Calculated properties

[PBEsol at r2SCAN's lattice] beta-silicon nitride, C–Ge complex (C_{Si}–Ge_{Si}), Cs geometry, charge q = 0: mean distance from C to 4 N neighbours (for the defect's C) = 1.522 Å